Simulation summary

Crystal; Case; Theory; Remark; Share of the assigned vibration in the band [%]
α-cristobalite SiO2(101) with 4.9 single silanols per nm²; "band of the skeletal bend at N bonded to two C and Mo (mixed with the skeletal bend at Mo bonded to three N and O; one mode per cell) at the reacting site after the step O-H* + Mo(NtBu)2(NMe2)2 → O-Mo(NtBu)2(NMe2)* + HNMe2, 1.6 nm² cell"; r2SCAN+rVV10; the product may have lower forms; 33
Si(100)-(2×1), with one OH and one H on each dimer, and every OH on the same side of the row; "band of the scissor of CH2 bonded to C and N (mixed with the antisymmetric deformation of CH3 bonded to C; antisymmetric deformation of CH3 bonded to N; 2 modes per cell) at the reacting site after the step O-H* + Hf(NEtMe)4 → O-Hf(NEtMe)3* + HNEtMe, 1.2 nm² cell"; r2SCAN+rVV10; the product may have lower forms; 46